Simulation summary

loss of H⁺ from [Ru(C2H4NO2)2(H2O)2]⁺ to give [Ru(C2H4NO2)2(OH)(H2O)] in water, ligand, in any protonation state: glycinate by r2SCAN-D4/SMD//B3LYP-D4 with no outer waters and a literature proton hydration energy (remark: the same calculation in ωB97M-V/SMD missed its lab check; the method's mean absolute error on like measurements is 4.0 log units) -> −log Ka at 25 °C 2.9
(100) face of Si0.5Ge0.5, 2×1 reconstructed and covered with one hydrogen per dimer atom, after gaining 4.9 HF units per square nanometer, recoil ejection of H from the surface, H coordinated to 1 Ge of the surface, topmost atom 0.91 Å higher, H kicked straight out along the normal, lateral cell area 1.22 nm², 0 K by r2SCAN molecular dynamics (remark: not checked against measurements; from the kinematics of one elastic head-on hit from behind, so not a sputtering threshold) -> minimum He projectile energy E_min for the threshold recoil 5.86 eV, minimum Ne projectile energy E_min for the threshold recoil 20.8 eV, minimum Ar projectile energy E_min for the threshold recoil 39.2 eV, minimum Kr projectile energy E_min for the threshold recoil 80.2 eV, minimum Xe projectile energy E_min for the threshold recoil 125 eV, threshold electron energy for knock-on ejection 1.73 keV
amorphous Ga2O3, O atom (bonded to 3 Ga; 2.67 Å from the defect) at interstitial H (charge -1; as H on metal; nearest metals Ga at 1.6 Å, Ga at 1.8 Å, Ga at 2.8 Å, Ga at 2.9 Å and Ga at 3.0 Å) by HSE06 on r2SCAN geometries (remark: such values missed their lab check; a learned potential made the glass; usually not the lowest form at this charge) -> C_Q(¹⁷O) 3.63 MHz
La/V co-doped tetragonal ZrO2 (P42/nmc) with 3.12% La and 3.12% V on the cation sites, zero external stress, random alloy modelled by one Zr30LaVO64 SQS by DFT (r2SCAN) (remark: not checked against measurements) -> ε∞ (mean) 5.09